Simulation summary

Sn2Ba5 in #72; DFT (r2SCAN); max. atomic-sphere spin moment m_s: 0.24 Bohr magnetons
Sr3AsP in C2/c; r2SCAN+rVV10; NN Sr–P separation: 2.97 angstrom; NN Sr–As separation: 3.04 angstrom
Ga2Zr2Sc in #127; DFT (r2SCAN); reflectance at a wavelength of 450 nm: 40 %; reflectance at a wavelength of 550 nm: 42 %; reflectance at a wavelength of 633 nm: 52 %; reflectance at a wavelength of 650 nm: 54 %
Al2Rh2Mg in #127; DFT (r2SCAN); partial DOS of Rh 4d states at E_F per eV and Rh atom: 0.31; partial DOS of Al 3p states at E_F per eV and Al atom: 0.26
SrYPt4 in F-43m; DFT (r2SCAN); formation energy per atom: -1.02 eV per atom
CrY2B6 in #55; DFT (r2SCAN); principal component of the electric field gradient at the chromium site: 3.02 ×10²¹ V/m²; electric field gradient asymmetry η at the chromium nucleus: 0.95; absolute value of the nuclear quadrupole coupling constant of chromium: 11.0 MHz; highest nuclear quadrupole resonance frequency of chromium: 6.25 MHz
ordered Mg0.25Zn0.75Au in #123; DFT (r2SCAN); ⟨ε_2^inter⟩ (800–2500 nm): 19
Pu2PdRbS4 in #63; DFT (r2SCAN); principal component of the electric field gradient at the rubidium site: -1.97 ×10²¹ V/m²; electric field gradient asymmetry η at the rubidium nucleus: 0.15; absolute value of the nuclear quadrupole coupling constant of rubidium: 6.36 MHz; highest nuclear quadrupole resonance frequency of rubidium: 3.19 MHz